DFT results

When an ordered monolayer of the phosphonic acid C18H39O3P (R-PO(OH)2 → RPO3H* + ½ H2, R = octadecyl) on bare Ni(111) substrate (grafting density 3.21 molecules/nm², 1 per simulation cell) is calculated with BEEF-vdW on rev-vdW-DF2 geometries (remark: not checked against measurements; uncertain by about 0.2 μB), the change in spin moment of the ferromagnetic slab upon adsorption is 0.3 μB per molecule. We ran optB88-vdW on rev-vdW-DF2 geometries on an ordered monolayer of the carboxylic acid C7H5F9O2 (R-COOH → RCOO* + ½ H2, R = 1H,1H,2H,2H-perfluorohexyl) on bare Co(0001) substrate (grafting density 2.72 molecules/nm², 1 per simulation cell) (remark: not checked against measurements; uncertain by about 0.2 μB) and found that its change in spin moment of the ferromagnetic slab upon adsorption is -0.1 μB per molecule.